We ran r2SCAN meta-GGA on interstitial H (charge -1; with two electrons trapped on metals) in glassy Ga2O3 (remark: not checked against measurements; a learned potential made the glass; without the cell's charged background, about 0.2 eV higher per unit of positive charge; with the core hole its sign may differ; most sites include a lasting rearrangement of the glass; most sites are probably less stable than at charge +1) and found that its initial-state O 1s binding energy shift (averaged over non-hydroxyl O within 4 Å of the defect, relative to the same atoms in the defect-free structure, mean of 16 sites) is -0.11 eV, its initial-state O 1s ⟨E_B(with defect) − E_B(without defect)⟩ over the same non-OH O atoms within 4 Å of the defect (minimum of 16 sites) is -0.32 eV and its initial-state O 1s core-level shift (CLS) in binding energy, averaged over non-OH O within a 4 Å radius of the defect versus the same atoms in the pristine host, highest among 16 defect sites is 0.05 eV. We ran r2SCAN meta-GGA on an O atom (bonded to 2 In and 2 Zn at 2.01 to 2.19 Å) in amorphous oxide of In and Zn in the atomic ratio 1:1 (defect-free, quenched sample 3) (remark: such values missed their lab check; a learned potential made the glass) and found that its ¹⁷O quadrupole coupling constant (C_Q) is -0.66 MHz and its quadrupolar asymmetry is 0.33. We ran r2SCAN + Boltzmann transport with electron-phonon scattering on NbRh3 (No. 194) (remark: this method missed its lab check) and found that its ρ_ph along the a axis at 295 K is 11.1 μΩ-cm, its c-axis phonon-limited resistivity at 295 K is 10.1 μΩ-cm, its phonon-limited resistivity 3/Tr(σ) at 295 K is 10.8 μΩ-cm and its electron mean free path at 295 K, ρλ/ρ_ph is 8.61 nm. We ran r2SCAN+rVV10//rev-vdW-DF2 on I loss from SiHI2* to give SiHI* and I* on the Si-terminated (10-11) facet of hexagonal-phase MoSi2 (remark: the same calculation in rev-vdW-DF2 missed its lab check; the surface itself rearranges; an adsorbate has partly split) and found that its intrinsic activation energy of the surface step, from the adsorbed reactant is 0.20 eV. When a freestanding (100)-oriented antipolar Pbca HfO2 thin film with a thickness of 7 cation layers (indexed on a 10.0 × 5.2 × 5.0 Å cell, bare) is calculated with one-shot HSE06 on r2SCAN+rVV10 orbitals and geometries (remark: not checked against measurements; the k-mesh can miss a band edge), the depth of the bulk conduction band minimum below the higher of the two surface vacuum levels is 2.53 eV and the EA (bulk band edge, lower-vacuum-level surface) is 2.31 eV. When Si on W's site at the top of the slip by 1/2[1-11] on (110) in W (No. 229) is calculated with PBEsol on r2SCAN geometries (remark: not checked against measurements), the E_seg at the site nearest the fault plane, negative for binding is -0.801 eV. We ran transition-state theory on optB88-vdW//r2SCAN+rVV10 on the reaction O-H* + Ru(tmm)(CO)3 → O-Ru(CO)3(tmm·H)* (Ru(tmm)(CO)3 = tricarbonyl(trimethylenemethane)ruthenium) at a full inhibitor layer of bis(dimethylamino)dimethylsilane (bound by SiMe2(NMe2)2 + H* → SiC4H12N* + C2H7N; 3.1 per nm²) on a-Ta2O5 (4.7 OH/nm²) (1.27 nm² cell, gas at 10 Pa) (remark: not checked against measurements; an upper limit; from a constrained structure, not a true saddle; one patch of a glass that a learned potential made; the final products' energy is unknown; the slab has a lower form; the true top may be higher; with estimated vibrations) and found that its log10 of the site-normalised net rate (s⁻¹) at 150 °C, parallel reactions not considered is -24.4, its log10 of the site-normalised net rate (s⁻¹) at 250 °C, parallel reactions not considered is -19.9 and its log10 of the site-normalised net rate (s⁻¹) at 350 °C, parallel reactions not considered is -16.8. When an O atom (bonded to 2 In and 1 Ga; 2.72 Å from the defect) at interstitial H (charge -1; as H on metal; nearest metals Ga at 1.6 Å, Zn at 2.4 Å, In at 2.7 Å, In at 3.3 Å and In at 3.3 Å) in amorphous In-Ga-Zn oxide (In:Ga:Zn = 2:1:1) is calculated with r2SCAN meta-GGA (remark: not checked against measurements; a learned potential made the glass; usually not the lowest form at this charge; without the cell's charged background, about 0.2 eV higher per unit of positive charge; with the core hole its sign may differ), the initial-state oxygen 1s core-electron binding energy minus its mean value in the film without defects is -0.21 eV and the O 1s binding energy shift in the initial-state approximation, relative to the same atom without the defect is -0.35 eV. When tetragonal (P42/nmc) HfO2 with N on 3.12% of the anion sites and compensating vacancies on 1.56% of the O sites (clamped to the polar phase's (111) plane at 0% biaxial strain, in its own lowest orientation, Hf32O61N2 cell) is calculated with DFT-LDA (remark: the same calculation in r2SCAN+rVV10 missed its lab check; the tetragonal cell is distorted, and is tetragonal only on average), the orientationally averaged static dielectric constant, clamped cell is 37.1, the static permittivity normal to the film at fixed strain, with its fourfold axis at about 55° to the film's normal is 32.4, the smallest principal component of the clamped static dielectric tensor is 20.4, the intermediate principal static dielectric constant (strain-clamped) is 38.1 and the largest principal static dielectric constant at fixed strain is 52.8. When the reaction CH2C* → CHC* + H* on Al/Sc-terminated Al3Sc(111) is calculated with optB88-vdW//rev-vdW-DF2 (remark: not checked against measurements), the ΔE_rxn (species adsorbed separately) is 0.19 eV. We ran DFT (PBEsol) on the band of the wag of AsH2 bonded to Si (one mode per cell) at the reacting site after the step AsH3(g) → AsH2* + H* (at the two atoms of one dimer (bare Si and bare Si)) on bare silicon (001) surface with a 2×1 reconstruction (2.4 nm² cell) (remark: not checked against measurements; the product may have lower forms) and found that its IR intensity per cell with the field normal to the surface is 3.6 km/mol. We ran ωB97M-V//r2SCAN+rVV10 on the reaction Hf* + 4 F* + 3 HCl(g) → HfFCl3(g) + 3 HF(g) at the added Hf atom (originally bonded to 6 F) on HfF4(100) + 1 HfF4 unit (1.52 nm² cell) (remark: r2SCAN+rVV10 missed its lab check on which materials etch) and found that its overall ΔE per removed atom is 2.72 eV.